Formula  Space group  Functional  Calculated bandgap energy [eV]
pyrite-type MgSe2  No. 205  HSE  2.66